Computed values

Formula; System; Theory; Remark; Result
reaction Zr(N(CH3)2)* → Zr* + N(CH3)2* on Si-terminated ZrSi2(021) (axes c < a < b); -; RPBE//rev-vdW-DF2; this method puts whole depositions too far uphill; energy change of the surface reaction, each species adsorbed on its own 0.55 eV
a (001) superlattice of rutile TiO2 and SnO2; 3 and 1 cation planes in turn, stress-free; DFT (LDA); not checked against measurements; E_form from 0.75 rutile-type TiO2 + 0.25 rutile-type SnO2 81.8 meV per formula unit
HfO2:Si (Pca2₁, Si on 6.25% of cation sites); (001) film at 0% biaxial strain, one quasi-random Hf30Si2O64 cell, single domain, axis 1 the long one and 3 along the polarization as counted from fluorite; r2SCAN+rVV10; not checked against measurements; "C44 88 GPa; C55 51 GPa; C66 106 GPa"
the reaction Al(N(CH3)2)(iPr-amd)* → Al(iPr-amd)* + N(CH3)2* on Al/Co-terminated CoAl(110); iPr-amd: N,N'-diisopropylacetamidinate; harmonic transition-state theory on RPBE//rev-vdW-DF2; -; "decadic logarithm of the forward rate coefficient in s⁻¹ at 200 °C 3.8; decadic logarithm of the forward rate coefficient in s⁻¹ at 300 °C 5.4; decadic logarithm of the forward rate coefficient in s⁻¹ at 400 °C 6.5; log10 of the backward rate constant in site⁻¹ s⁻¹ at 300 °C and unit coverages 5.1"